diamond-cubic Ge [Fd-3m], pair made of H in an interstitial position and Sn at a substitutional site, at the measured lattice, charge 0, spin 1/2, about C3v symmetry, nucleus: Ge with 4 Ge at 2.44 to 2.45 Å and 1 H at 2.77 Å, 3.97 Å from the atom with the most spin, mean of 3 alike; HSE06 (remark: this charge is never the stable one; sensitive to the k-mesh; the isotropic part lacks core polarization); isotropic hyperfine coupling A_iso of the ⁷³Ge nucleus: -24.3 MHz; uniaxial part (A∥ − A_iso)/2 of the Ge-73 hyperfine tensor: -2.54 MHz